Q: What does HSE06 + Boltzmann transport with a constant relaxation time give for HfNi3 (R-3m) (r2SCAN structure) (remark: the same calculation in r2SCAN missed its lab check on Hall coefficients for a constant mean free path; the mean Hall coefficient's sign depends on the scattering that is assumed; so anisotropic that a polycrystal's value can lie far from the mean)?
A: The ordinary weak-field Hall coefficient at 295 K (negative if electron-like) (field along a) is 5.21 ×10⁻¹⁰ m³/C, the ordinary weak-field Hall coefficient at 295 K (negative if electron-like) (field along c) is 29.9 ×10⁻¹⁰ m³/C and the ordinary weak-field Hall coefficient at 295 K (negative if electron-like) (averaged over directions) is 13.4 ×10⁻¹⁰ m³/C.

Q: What does r2SCAN + Boltzmann transport with a constant relaxation time give for Au3In2 (P-3m1) (r2SCAN structure) (remark: this method missed its lab check on Hall coefficients for a constant mean free path; the lattice has imaginary phonons at 295 K in one or more functionals)?
A: The ordinary weak-field Hall coefficient at 295 K (negative if electron-like) (field along a) is 0.913 ×10⁻¹⁰ m³/C, the ordinary weak-field Hall coefficient at 295 K (negative if electron-like) (field along c) is 0.852 ×10⁻¹⁰ m³/C and the ordinary weak-field Hall coefficient at 295 K (negative if electron-like) (averaged over directions) is 0.892 ×10⁻¹⁰ m³/C.

Task: estimate the r2SCAN with spin–orbit coupling + Boltzmann transport with a constant relaxation time result for AgIn3Zr5 (P63/mcm) (r2SCAN structure) (remark: the same calculation in r2SCAN missed its lab check on Hall coefficients for a constant mean free path; a component's sign depends on the scattering that is assumed; so anisotropic that a polycrystal's value can lie far from the mean).
Answer: ordinary weak-field Hall coefficient at 295 K (negative if electron-like) (field along a) -2.17 ×10⁻¹⁰ m³/C, ordinary weak-field Hall coefficient at 295 K (negative if electron-like) (field along c) 13.2 ×10⁻¹⁰ m³/C and ordinary weak-field Hall coefficient at 295 K (negative if electron-like) (averaged over directions) 2.94 ×10⁻¹⁰ m³/C

Task: estimate the r2SCAN + Boltzmann transport with a constant relaxation time result for BRh6Ti2 (Fm-3m) (r2SCAN structure) (remark: this method missed its lab check on Hall coefficients for a constant mean free path).
Answer: ordinary weak-field Hall coefficient at 295 K (negative if electron-like) 3.10 ×10⁻¹⁰ m³/C

Task: estimate the LAK + Boltzmann transport with a constant mean free path result for OTi3 (P312) (r2SCAN structure) (remark: the same calculation in r2SCAN missed its lab check; a component's sign depends on the scattering that is assumed).
Answer: ordinary weak-field Hall coefficient at 295 K (negative if electron-like) (field along a) -2.16 ×10⁻¹⁰ m³/C, ordinary weak-field Hall coefficient at 295 K (negative if electron-like) (field along c) -1.48 ×10⁻¹⁰ m³/C and ordinary weak-field Hall coefficient at 295 K (negative if electron-like) (averaged over directions) -1.93 ×10⁻¹⁰ m³/C

Q: What does LAK + Boltzmann transport with a constant mean free path give for LuMo6Se8 (R-3) (r2SCAN structure) (remark: the same calculation in r2SCAN missed its lab check; the mean Hall coefficient's sign depends on the scattering that is assumed; so anisotropic that a polycrystal's value can lie far from the mean)?
A: The ordinary weak-field Hall coefficient at 295 K (negative if electron-like) (field along a) is 10.8 ×10⁻¹⁰ m³/C, the ordinary weak-field Hall coefficient at 295 K (negative if electron-like) (field along c) is -28.3 ×10⁻¹⁰ m³/C and the ordinary weak-field Hall coefficient at 295 K (negative if electron-like) (averaged over directions) is -2.21 ×10⁻¹⁰ m³/C.

Task: estimate the PBEsol + Boltzmann transport with a constant mean free path result for HfPtSi (Pnma) (r2SCAN structure, axes b < a < c) (remark: the same calculation in r2SCAN missed its lab check; the mean Hall coefficient's sign depends on the scattering that is assumed).
Answer: ordinary weak-field Hall coefficient at 295 K (negative if electron-like) (field along a) -85.7 ×10⁻¹⁰ m³/C, ordinary weak-field Hall coefficient at 295 K (negative if electron-like) (field along b) 85.9 ×10⁻¹⁰ m³/C, ordinary weak-field Hall coefficient at 295 K (negative if electron-like) (field along c) 77.1 ×10⁻¹⁰ m³/C and ordinary weak-field Hall coefficient at 295 K (negative if electron-like) (averaged over directions) 25.7 ×10⁻¹⁰ m³/C

Task: estimate the HSE06 + Boltzmann transport with a constant mean free path result for Nb6Zn7 (R-3m) (r2SCAN structure) (remark: the same calculation in r2SCAN missed its lab check).
Answer: ordinary weak-field Hall coefficient at 295 K (negative if electron-like) (field along a) 5.37 ×10⁻¹⁰ m³/C, ordinary weak-field Hall coefficient at 295 K (negative if electron-like) (field along c) -27.4 ×10⁻¹⁰ m³/C and ordinary weak-field Hall coefficient at 295 K (negative if electron-like) (averaged over directions) -5.55 ×10⁻¹⁰ m³/C